At the level of a mean-field microkinetic model on r2SCAN+rVV10//rev-vdW-DF2 (worse than guessing on published processes), thermal atomic layer deposition of TiSi₂ from Ti(CH₃CH(CH₃)O)4 and SiH₄ (pulsed in that order) on C54-TiSi₂(131) (lattice axes a < b < c) terminated by both Si and Ti (doses: 10 Pa for 2 s then 100 Pa for 10 s, with 5 s purges) (remark: this model missed its lab check; growth from the precursor alone may be false; the model has no sink for the precursor's carbon, so any that stays limits growth; saturation is unsure, as dense layers rebuild the surface; no growth of TiSi2, with solid SiC favoured; that may be false, as this functional puts deposition too far uphill; not yet steady) shows a net number of Si atoms deposited per unit area per cycle at 300 °C of 0.00 atoms/nm² and a net number of Ti atoms deposited per unit area per cycle at 300 °C of 0.00 atoms/nm².

At the level of a mean-field microkinetic model on rev-vdW-DF2 (worse than guessing on published processes), thermal ALD of Ti5Si3 on Si/Ti-terminated Ti5Si3(0001) from TiCpCl3, then SiH3Cl (doses: 10 Pa for 2 s then 100 Pa for 10 s, with 5 s purges) (remark: this model missed its lab check; the model has no sink for the precursor's carbon, so any that stays limits growth; no growth of Ti5Si3, with solid SiC favoured; that may be false, as this functional puts deposition too far uphill) shows a net number of Si atoms deposited per unit area per cycle at 200 °C of 0.00 atoms/nm², a net number of Ti atoms deposited per unit area per cycle at 200 °C of 0.00 atoms/nm², a net number of Si atoms deposited per unit area per cycle at 300 °C of 0.00 atoms/nm², a net number of Ti atoms deposited per unit area per cycle at 300 °C of 0.00 atoms/nm², a net number of Si atoms deposited per unit area per cycle at 400 °C of 0.00 atoms/nm² and a net number of Ti atoms deposited per unit area per cycle at 400 °C of 0.00 atoms/nm².

At the level of a mean-field microkinetic model on RPBE//rev-vdW-DF2 (worse than guessing on published processes), thermal ALD of ZrSi₂ on Si-terminated ZrSi₂(021) (axes c < a < b) from ZrCl₄, then Si₂H₆ (doses: 10 Pa for 2 s then 100 Pa for 10 s, with 5 s purges) (remark: this model missed its lab check; some by-products' volatility is assumed; no growth of ZrSi2; that may be false, as this functional puts deposition too far uphill) shows a net number of Si atoms deposited per unit area per cycle at 400 °C of 0.011 atoms/nm² and a net number of Zr atoms deposited per unit area per cycle at 400 °C of 0.0090 atoms/nm².

According to a mean-field microkinetic model on optB88-vdW//rev-vdW-DF2 (worse than guessing on published processes), thermal ALD of TiSi films on a (210)-oriented, Si-terminated TiSi substrate (b < c < a) by successive exposures to Ti(C₆H₆)₂ and SiH₂Cl₂ (doses: 10 Pa for 2 s then 100 Pa for 10 s, with 5 s purges) (remark: this model missed its lab check; the model has no sink for the precursor's carbon, so any that stays limits growth; some by-products' volatility is assumed; self-limited growth, off the film's composition, with solid SiC favoured) has a net number of Si atoms deposited per unit area per cycle at 400 °C of 2.8 atoms/nm² and a net number of Ti atoms deposited per unit area per cycle at 400 °C of 1.4 atoms/nm².